monoclinic BiSnAu₂In (C2/m), (001) facet, 8.1 Å film by DFT-PBEsol -> γ_surf 0.45 J/m^2
monoclinic Pd₂PtRu₃Si₃ (Pm) by MS0 -> density of states N(E) averaged over approximately EF ± 0.4 eV 0.617 states/eV per atom
TaMn2Ga (P4/mmm), Sc substituting for Ta, 1 in 8 by DFT-r2SCAN -> substitutional energy -0.16 eV
monoclinic Ti₃ZrHf₂N₆ (Cm), Bi_Ti center (site 3 of 3), 16.7% Bi by DFT-r2SCAN -> density of states N(E) averaged over approximately EF ± 0.4 eV 0.371 states/eV per atom
orthorhombic In₄Pd₂YLa (Amm2) by DFT-PBEsol -> V/N 22.2 Å³ per atom
tetragonal RbCsH₂Cl₄ (I422) by HSE06+BSE -> EB of the lowest-lying direct exciton 1.027 eV, lowest dipole-allowed exciton energy 5.582 eV, real part of the complex refractive index at 589 nm with excitonic effects 1.738
triclinic Al₂In₄P₅Sb (P1) by DFT-HSE06 -> computed largest eigenvalue gap in the neighborhood of the Fermi level 1.305 eV, computed HOMO-LUMO energy gap ΔEHL 1.305 eV
cubic AlCo₂Ta (Fm-3m), Pd_Al center, 1 in 8 by DFT-r2SCAN -> substitutional energy 2.04 eV